Simulation summary

1. cubic Laves phase NdMg$_2$(111) grown on hexagonal K$_3$Sb(0001): r2SCAN+rVV10 shortest interatomic distance across the interface 3.32 angstrom, interfacial dipole shift 1.93 eV
2. Pt(001)/MgO(001) interface: r2SCAN+rVV10 (remark: this method failed a lab check: a work of adhesion's change between two substrates) work of separation (WoS) 1.08 J/m^2, metal–substrate work of adhesion W$_a$ (not exceeding 2σ_metal) 1.08 J/m^2, contact angle (CA) 125 degrees [experiment: Pt on MgO: work of adhesion 1.51 J/m² ((100) face, solid metal particles, ultrahigh vacuum, GISAXS particle shape)]
3. cubic LiBr(100) grown on orthorhombic Bi$_2$SiO$_5$(100): r2SCAN+rVV10 shortest interatomic distance across the interface 1.94 angstrom, interfacial dipole shift -0.274 eV
4. rhombohedral Th$_3$N$_4$(0001) with a cubic GaAs(111)B overlayer: r2SCAN+rVV10 with HSE06 band edges VBO (GaAs − Th$_3$N$_4$) 0.786 eV, CBO (GaAs − Th$_3$N$_4$) -0.143 eV